{"formula": "Pt2Rh", "sg": "#139", "case": "neutral vacancy on the Rh sublattice, 27-atom cell", "xc": "DFT-PBEsol", "average DOS within approximately ±0.4 eV of the Fermi level [states/eV per atom]": 1.483}
{"formula": "PtPdGe4", "sg": "R-3m", "xc": "vdW-DF-cx", "average DOS within approximately ±0.4 eV of the Fermi level [states/eV per atom]": 0.423}
{"formula": "GaPdY2", "sg": "#11", "case": "Pd-site Cu, 1 in 8", "xc": "DFT (r2SCAN)", "average DOS within approximately ±0.4 eV of the Fermi level [states/eV per atom]": 0.624}
{"formula": "InAgSe2O8", "sg": "#12", "xc": "DFT (r2SCAN)", "a-axis lattice constant [angstrom]": 8.427, "b [angstrom]": 5.625, "unit cell dimension c [angstrom]": 7.392, "density ρ [g/cm^3]": 4.821, "mean nearest-neighbor separation [angstrom]": 1.751, "β (conventional cell) [°]": 90.82}
{"formula": "(11-20) BaGeOsO6 surface", "sg": "#149", "case": "5.2 Å film", "xc": "hybrid DFT (HSE06)", "calculated smallest valence-to-conduction band gap at the same k-point [eV]": 3.493}
{"formula": "(100) ZnCd2Mg2S5 surface", "sg": "#44", "case": "4.0 Å film", "xc": "DFT (r2SCAN)", "calculated smallest valence-to-conduction band gap at the same k-point [eV]": 3.008}
{"formula": "(010) Cu2ThBa2S5 surface", "sg": "#12", "case": "6.1 Å film", "xc": "DFT-PBEsol", "surface energy γ [J/m²]": 0.92}
{"formula": "(11-20) ZrScN2 surface", "sg": "#166", "case": "4.8 Å film", "xc": "DFT (r2SCAN)", "workfunction [eV]": 2.50}
{"formula": "rock salt NbC", "sg": "#225", "case": "C-site S, 1 in 27", "xc": "DFT (r2SCAN)", "average DOS within approximately ±0.4 eV of the Fermi level [states/eV per atom]": 0.361}
{"formula": "hexagonal GeSb4Te7", "sg": "#164", "xc": "vdW-DF3-opt1", "calculated HOMO-LUMO energy gap ΔE_HL [eV]": 0.102}
{"formula": "MgZnNa4Si2Se8", "sg": "Amm2", "xc": "vdW-DF-cx", "remark": "doubtful: it includes the strain energy of another functional's geometry", "formation enthalpy [eV atom⁻¹]": -0.77}
{"formula": "Bi2Pd4Ca", "sg": "#136", "xc": "DFT-PBEsol", "bulk modulus B [GPa]": 102}
{"formula": "(110) MoV2Si surface", "sg": "#40", "case": "5.8 Å film", "xc": "r2SCAN+D3(BJ)", "average DOS within approximately ±0.2 eV of the Fermi level [states/eV per atom]": 1.077}
{"formula": "IrPTe", "sg": "#14", "case": "P-site Sb, 1 in 8", "xc": "DFT-PBEsol", "energy of substitution [eV]": 1.05}
{"formula": "(110) Ni4PdSc5 surface", "sg": "#123", "case": "6.7 Å film", "xc": "hybrid DFT (HSE06)", "calculated energy band gap [eV]": 0.00}
{"formula": "ZnPt2ScSr", "sg": "#119", "case": "neutral O at an interstitial site, 25-atom cell", "xc": "DFT (LDA)", "average DOS within approximately ±0.4 eV of the Fermi level [states/eV per atom]": 0.480}